MoCl5 adsorption on Si(100)-2×1 with a single H on each atom of every dimer, non-dissociative adsorption, θ = 0.85 nm⁻²; r2SCAN+rVV10 (remark: the gap nearly closes, so it's sensitive to the cell and method); deformation energy of the surface: 0.10 eV; deformation energy of the adsorbate: 0.21 eV; interaction energy of the deformed adsorbate and surface: -1.05 eV; nonlocal dispersion term of the adsorption energy: -0.46 eV; zero-point energy change on adsorption: 0.01 eV; highest harmonic wavenumber of the adsorbate: 430 cm-1
AlHMe2 adsorbed on amorphous SiO2 with 4.1 OH per nm², non-dissociative adsorption, θ = 0.69 nm⁻²; r2SCAN+rVV10 (remark: one small patch, and a learned potential made the glass; the surface is metastable, as it has a lower form; at best metastable, as a reacted form is lower in r2SCAN+rVV10); deformation energy of the surface: 0.22 eV; deformation energy of the adsorbate: 0.26 eV; interaction energy of the deformed adsorbate and surface: -1.84 eV; nonlocal dispersion term of the adsorption energy: -0.19 eV